First-principles data

r2SCAN+rVV10 with HSE06 band edges predicts that O on the As site in cubic Ga4SbAs3 (space group P-43m, cubic) has a zero phonon line (hole capture at charge 0) of 0.56 eV, a relaxation energy (hole capture at charge 0) of 0.65 eV, a mean phonon energy (hole capture at charge 0) of 17 meV, a lower bound on the Huang Rhys factor (hole capture at charge 0) of 38.0 and a classical barrier to nonradiative capture (hole capture at charge 0) of 0.00 eV. DFT-r2SCAN gives the (031) facet of triclinic yttrium zirconium oxide (Y4Zr3O12) (space group P-1, triclinic) (outermost layer ZrO2, subsurface Y4ZrO8) a surface energy of 1.44 J/m². DFT-r2SCAN predicts that Cu as a dilute alloying solute in orthorhombic ruthenium iridium oxide (Ru3IrO8) (space group Immm, orthorhombic) (remark: it replaces Ir) has a heat of solution at saturation of 0.82 eV, a change of volume of -1.4 Å³ per solute atom and a solute moment of 0.4 μB. r2SCAN with HSE06 band edges gives Li on the Zn site in monoclinic BaZn2(PO4)2 (space group P2_1/c, monoclinic) (Wyckoff position 4e (0.43, 0.07, 0.71), at the chemical potential limit most favorable to the defect) (remark: further charges may be stable) a formation energy with Fermi level at valence band top (charge 0) of 1.19 eV and a formation energy with Fermi level at valence band top (charge -1) of 3.17 eV.